low-density amorphous structure of InGaZnO$_{4}$ at 4.75 grams per cubic centimetre, O atom (neighbours Ga at 1.83 Å (which has 3 O), In at 2.03 Å (5 O), Zn at 2.10 Å (4 O); 3.14 Å from the defect) at an O vacancy (charge 0; the missing O was bonded to 1 In, 1 Ga and 1 Zn; nearest metals In at 1.6 Å, Ga at 1.7 Å, Zn at 1.8 Å, In at 3.7 Å and Zn at 4.0 Å), 1 eV broadening, energies calibrated against the measured ZnO peak by r²SCAN with a full core hole (remark: not checked against measurements; a learned potential made the glass) => peak cross-section of the O K-edge absorption (1st of 3 peaks) 0.50 Mb, peak cross-section of the O K-edge absorption (2nd of 3 peaks) 1.03 Mb, peak cross-section of the O K-edge absorption (3rd of 3 peaks) 0.65 Mb